Simulation summary

1. Ag in bcc W at the Σ = 3 symmetric tilt boundary, GB plane (112), rotation axis [1$\bar{1}$0], Γ = 1/0.74 atoms/nm²: RPBE (remark: only its sign in r2SCAN was checked against measurements) Rice-Wang change in the work of separation per solute atom (negative if embrittling) (solute left where the cleavage finds it) -1.80 eV
2. Y at the Σ19 (116)[1-10] symmetric tilt grain boundary in bcc Mo, one solute atom per 0.61 nm²: GGA-PBEsol (remark: only its sign in r2SCAN was checked against measurements) Rice-Wang change in the work of separation per solute atom (negative if embrittling) (solute left where the cleavage finds it) 0.26 eV
3. B at the Σ17 (410)[001] symmetric tilt grain boundary in fcc Cu, one solute atom per 0.79 nm²: GGA-PBEsol (remark: only its sign in r2SCAN was checked against measurements) Rice-Wang change in the work of separation per solute atom (negative if embrittling) (solute at its most stable site on either fracture surface) 0.56 eV